DFT results

| compound | symmetry | case | method | remark | result |
|---|---|---|---|---|---|
| third transition state in the aqueous cleavage of the Si-Si bond of Si(OH)2F-SiH3 (a cluster model of silicon) by OH⁻ | - | 3 further explicit waters, etchant at 1 mol/L, associative path; at this point: H transfer | B3LYP-D4/C-PCM | - | d(Si–Si) for the bond to the leaving group 4.100 angstrom; imaginary-mode frequency νi (magnitude) 976 1/cm |
| pristine TiN(100) | - | surface Ti atom (bonded to H and 5 N; 0.1 Å above the adsorbate-free surface's top heavy atom) beside reacted HF (split into F (on Ti) and H (on Ti)), 0.86 nm⁻² coverage | PBEsol ΔSCF on r²SCAN+rVV10 geometries | its lab check passed, but had no case like this; its calibration, in a metal, may not carry over; other products may be lower | Ti 2p3/2 XPS peak position on a Fermi-referenced binding-energy scale calibrated with one measured line 454.90 eV |
| substitutional P on Al sites at the Σ3 (112)[1-10] STGB in CsCl-structured RuAl | - | 1.15 solute atoms/nm² | r²SCAN | not checked against measurements; the solute's site lies off the boundary plane | most-stable-site segregation energy, bulk RuAl same-site reference, negative when bound 0.06 eV |
| Si(SiCl3)Cl2⁻ formation by electron attachment to gas-phase Si2HCl5 with loss of a neutral hydrogen atom | - | parent molecule: pentachlorodisilane | B2GP-PLYP-D3(BJ)//ωB97X-D3(BJ) | not checked against measurements | thermochemical threshold at 0 K 0.59 eV |
| free-standing ZrO2 slab (parent phase: polar orthorhombic Pca21, orientation: (101), cation layers: 8) | - | polar c axis, F⁻ adsorption on the positive face and H⁺ adsorption on the negative face, 1 of each per 37 Å² surface cell | r²SCAN+rVV10 | not checked against measurements | average Bader charge on the cations of cation plane 7, counting from the surface with positive polarization charge 2.68 e; average Bader charge on the cations of cation plane 8, counting from the surface with positive polarization charge 2.61 e |
| a-SiO2 slab with 4.1 surface OH per nm² | - | reaction [C6H4N3]* + MoO2Cl2 → Cl* + [C6H4N3]MoO2Cl at a full inhibitor layer of benzotriazole (bound by benzotriazole + OH* → C6H4N3* + H2O; 2.1 per nm²), less one molecule per cell,, 1.45 nm² surface unit cell, gas-phase pressure of 10 Pa | transition-state theory on rev-vdW-DF2//r²SCAN+rVV10 | not checked against measurements; an unconfirmed saddle; one patch of a glass that a learned potential made; the reference layer relaxed to a lower form; the slab has a lower form; with estimated vibrations | log10 of the forward rate constant from the adsorbed state (s⁻¹) at 400 °C 2.0 |
| beta-Si3N4 | P63/m, No. 176 | silicon interstitial, charge state +1, total spin 1/2, approximate point group S6 | DD-PBE0 on HSE06 geometries | - | sum of N atomic spin populations 0.28 electrons; sum of Si atomic spin populations 0.72 electrons |
| gaseous SbOBr3⁻ | - | doublet, anion of: tribromooxoantimony | ωB97X-D3(BJ) | - | Hirshfeld charge of the antimony atom 0.42 e; Hirshfeld charge of the oxygen atom -0.51 e; lowest net atomic charge on Br from Hirshfeld population analysis -0.32 e; most positive Hirshfeld charge on a single Br atom -0.27 e; Hirshfeld spin population on the Sb atom 0.25; Hirshfeld spin population on the O atom 0.12 |
| SiI3CH3* → SiI2CH3* + I* on the Si-terminated TaSi2(10-12) surface | - | - | harmonic transition-state theory on r²SCAN+rVV10//rev-vdW-DF2 | the same calculation in rev-vdW-DF2 missed its lab check on barriers | lg(k_fwd/s⁻¹) at 200 °C 8.8; lg(k_fwd/s⁻¹) at 300 °C 9.4; lg(k_fwd/s⁻¹) at 400 °C 9.9; log10 γ at 300 °C, γ = reaction probability per gas-surface collision -2.5 |
| ion-pair production in the gas phase (e + AlH2(NCO) → AlH(NCO)⁺ + H⁻ + e) | - | - | ωB97M-V//ωB97X-D3(BJ) | not checked against measurements | thermochemical threshold at 0 K 10.04 eV |
| isolated neutral Ni–Cd atom pair | - | screened-to-unscreened ratio of the internuclear potential, for the lowest state found | scalar-relativistic r²SCAN | not checked against measurements | φ(r = 2.2 Å) -3.89e-05; φ(r = 2.4 Å) -8.12e-05 |
| melt-quenched amorphous InGaZnO4 (quench rate 3 K/ps) | - | O atom (bonded to 3 In and 1 Ga; 3.63 Å from the defect) at interstitial H (charge -1; as a hydroxyl; nearest metals Ga at 2.4 Å, In at 2.5 Å, Zn at 2.6 Å, In at 2.6 Å and Ga at 3.5 Å) | r²SCAN | such values missed their lab check; a learned potential made the glass; metals trap two of the electrons, and in HSE06 such forms are almost never as stable as charge +1; includes a lasting rearrangement of the glass | C_Q(¹⁷O) 2.63 MHz; electric field gradient asymmetry parameter 0.83 |
| Al(CH3) adlayer on the Al/Sc-terminated Al3Sc(111) surface | - | simulation cell of 1.16 nm² in the surface plane | optB88-vdW//rev-vdW-DF2 | not checked against measurements; at best metastable in rev-vdW-DF2; a forced packing, past saturation | mean formation energy per adsorbate at 11.2 per nm², against Al(s), CH4(g) and H2(g) 0.58 eV |
| gas-phase ion-pair formation e⁻ + SiMe2Cl2 → SiMeCl2⁺ + CH3⁻ + e⁻ | - | - | ωB97M-V//ωB97X-D3(BJ) | not checked against measurements | thermochemical threshold at 0 K 11.14 eV |
| gaseous WO2(OiPr)2 | - | name: diisopropoxodioxotungsten | ωB97M-V without VV10//ωB97X-D3(BJ) | not checked against measurements | average static electronic dipole polarizability 18.9 Å³ |
| gas-phase reaction Sc(NMe2)3 → ScH(NMe2)2 + MeN=CH2 | - | - | transition-state theory on ωB97M(2)//PBE0-D3(BJ) | not checked against measurements; the saddle lies below the separated products | log10 of the high-pressure-limit rate constant in s⁻¹ at 200 °C -2.3; log10 of the high-pressure-limit rate constant in s⁻¹ at 300 °C 1.5; log10 of the high-pressure-limit rate constant in s⁻¹ at 400 °C 4.1 |
| an isolated pair of neutral He and Ta atoms | - | lowest electronic state found, head-on collision, by centre-of-mass energy | scalar-relativistic ωB97M-V | not checked against measurements; lacks spin-orbit coupling, which matters here | minimum approach distance at an energy of 1 eV 1.711 angstrom; minimum approach distance at an energy of 3 eV 1.431 angstrom; minimum approach distance at an energy of 10 eV 1.168 angstrom; minimum approach distance at an energy of 30 eV 0.924 angstrom; minimum approach distance at an energy of 100 eV 0.665 angstrom |
| gas-phase reaction Ni(iPr-dad)2 → Ni(CH3CH(CH3)NCHCHNCHCH3)(iPr-dad) + CH3 | - | iPr-dad: 1,4-diisopropyl-1,4-diazabutadiene | ωB97M-V//PBE0-D3(BJ) | not checked against measurements; spin-contaminated; a ground state's spin is unsure | ΔH_298K of reaction 220.7 kJ mol⁻¹ |
| Rh/Rh(111), single adatom at a B-type step with alternating Rh and Cu edge atoms | - | - | r²SCAN+rVV10 | this method missed its lab check on barriers; the adatom is metastable, as it's lower once it enters or rearranges the surface; the slab's magnetism may be an artefact; the added element's arrangement is assumed | terrace hopping barrier, upper terrace 0.227 eV; Ea for hopping along the step foot 0.532 eV; Ea for step descent by hopping (initial state at the upper step edge) 0.942 eV; ΔEES for the hopping mechanism, ETS(descent) − ETS(terrace) 0.777 eV; Eex for descent of the step (from the upper edge) 0.081 eV; ES barrier for descent by exchange, E_saddle(step) − E_saddle(terrace) -0.083 eV |
| Al3Ti | I4/mmm | stoichiometric crystal, D022 structure | PBEsol + transition-state theory with r²SCAN vibrations | the same calculation in r2SCAN missed its lab check on diffusion in compounds | in-plane (basal) diffusion activation energy Q of Ti at 300 °C (net atomic transport, not tracer) 4.19 eV; log10 of the mass-transport (not tracer) diffusion coefficient of Ti in cm²/s at 100 °C in the basal plane -56.6; log10 of the mass-transport (not tracer) diffusion coefficient of Ti in cm²/s at 300 °C in the basal plane -36.8; log10 of the mass-transport (not tracer) diffusion coefficient of Ti in cm²/s at 400 °C in the basal plane -31.4 |
| palladium atom replacing molybdenum in a free-standing 2H-MoS2 monolayer | - | - | dielectric-dependent range-separated hybrid r²SCAN | such values missed their lab check | acceptor ionization energy (0/-) 1.90 eV; trap depth Ec − Et (0/-) 0.85 eV; vacuum-referenced (0/-1) charge transition level -4.76 eV; trap level Et − Ev (-/2-) 2.91 eV; trap depth Ec − Et (-/2-) -0.15 eV; vacuum-referenced (-1/-2) charge transition level -3.75 eV |
| ion-pair production in the gas phase (e + HfF4(OH2) → HfF3(OH2)⁺ + F⁻ + e) | - | - | r²SCAN-D4//ωB97X-D3(BJ) | not checked against measurements | thermochemical threshold at 0 K 9.86 eV |
| Pb-substituted polar orthorhombic ZrO2 with Pb on 3.12% of cation sites and 1.56% of the O sites vacant to compensate it | - | stress-free, one Zr31PbO63 SQS, monodomain, 1 = long axis, 3 = polarization direction with fluorite as the nonpolar reference | DFT-LDA | not checked against measurements | C11 382 GPa; C22 360 GPa; C33 352 GPa; C23 121 GPa; C13 119 GPa; C12 152 GPa |
| the gas-phase dissociative electron attachment e⁻ + CuHF → CuF⁻ + H | - | - | PBE0-D3(BJ)//ωB97X-D3(BJ) | not checked against measurements | thermochemical threshold at 0 K 0.60 eV |
| the fourth transition state in the aqueous cleavage of the Si-N bond of Si(NH2)2F-NHSiH3 (a cluster model of silicon nitride) by water (helped by NH4⁺) | - | 3 further explicit waters, etchant at 1 mol/L, associative path; at this point: H transfer | B3LYP-D4/C-PCM | - | Si–N(leaving group) distance 1.724 angstrom; imaginary-mode frequency νi (magnitude) 1084 1/cm |
| clean W(110) | - | reaction [C4H10O3P]H* + Mo(NtBu)2(NMe2)2 → [C4H10O3P]Mo(NtBu)2(NMe2)* + HNMe2 (Mo(NtBu)2(NMe2)2 = bis(tert-butylimido)bis(dimethylamido)molybdenum) at a full inhibitor layer of butylphosphonic acid (bound by BuPO3H2 → PC4H10O3* + ½ H2; 5.4 per nm²), 1.48 nm² surface unit cell, gas-phase pressure of 10 Pa | transition-state theory on optB88-vdW//r²SCAN+rVV10 | not checked against measurements; from a constrained structure, not a true saddle; the final products' energy is unknown; with estimated vibrations | log10 of the net rate per site in s⁻¹ at 150 °C, for this reaction in the absence of competing ones -61.8; log10 of the net rate per site in s⁻¹ at 250 °C, for this reaction in the absence of competing ones -51.2; log10 of the net rate per site in s⁻¹ at 350 °C, for this reaction in the absence of competing ones -44.1 |
| Mo(110)-(2×1)-O (θ = 1/2, 3-fold hollow sites) | - | F atom (bonded to 3 Mo of the surface; one of 2 alike) of reacted XeF2 (split into Xe (with no bond to the surface) and 2 × F (on Mo)), 0.89 nm⁻² coverage | r²SCAN+rVV10 | other products may be lower | shortest F(adsorbate)–Mo(surface) bond length 2.10 angstrom; longest adsorbate–surface F–Mo bond 2.36 angstrom; height along the surface normal, measured from the adsorbate-free slab's topmost heavy atom 0.3 angstrom |
| clean Ru(0001) | - | surface Ru atom (bonded to 9 Ru, and to Cl of the adsorbate; level with the adsorbate-free surface's top heavy atom; one of 5 alike) beside reacted Si(nPr)Cl3 (split into C3H7Cl2Si (on Ru) and Cl (on Ru)), 0.99 nm⁻² coverage | r²SCAN+rVV10 | other products may be lower | length of the shortest ruthenium–ruthenium bond 2.59 angstrom; maximum Ru–Ru bond length 2.73 angstrom; substrate–adsorbate bond distance d(Ru–Cl) 2.49 angstrom |
| HfO2(001) (monoclinic, aminated, 3.8 bridging NH2 + 3.8 bridging OH per nm²) | - | Cl atom (bonded to Hf of the surface; accepting an H bond from N, accepting an H bond from O) of reacted SiMe3Cl (split into C3H9Si (on N) and Cl (on Hf)), 0.95 nm⁻² coverage | r²SCAN ΔSCF on r²SCAN+rVV10 geometries | its lab check passed, but had no case like this; the surface is metastable, as it has a lower form; other products may be lower | Cl 2p3/2 binding energy (referenced to the vacuum level of the adsorbate-free surface, calibrated to one measured line) 202.12 eV |
| w-GaN(0001) capacitor (Au(111) electrodes, shorted, V = 0) | - | single-domain film of 8 cation layers, abrupt interfaces, fcc-Au coherently strained to the film | PBEsol on r²SCAN+rVV10 geometries | the same calculation in HSE06 missed its lab check; in GaN, electron barriers came out too high and hole barriers too low | electron SBH at the interface on the tail side of the polarization vector 1.46 eV; n-type Schottky barrier with polarisation pointing towards the interface 0.74 eV; hole Schottky barrier height with polarization pointing away from the interface 0.48 eV; Φp (P pointing toward the interface) 1.20 eV |
| cubic GaSb | F-43m, No. 216 | interstitial H at the coherent twin boundary on (111), rotational twin, defect charge q = +1 | PBEsol on r²SCAN geometries | not checked against measurements | minimum segregation energy over sites in the planar fault, for the side of the polar fault on which the defect has the lower energy, negative if bound to the fault -0.065 eV |
| As dangling bond (backed by one As, one Ga and one In) with added OH near the interface of Al2O3 on As-terminated In0.5Ga0.5As(001) | - | distance from interface 1 0.9 Å, within In0.5Ga0.5As, upper (001) face ending in As and adjoining Al2O3 | r²SCAN | one site in one model; one charge is only metastable; a lower structure may be missing; the passivant doesn't stay bonded at the defect; the defect moves or rebonds away from this site; the same calculation in HSE06 missed its lab check | defect transition level (-1/-2) above EV of In0.5Ga0.5As 0.26 eV |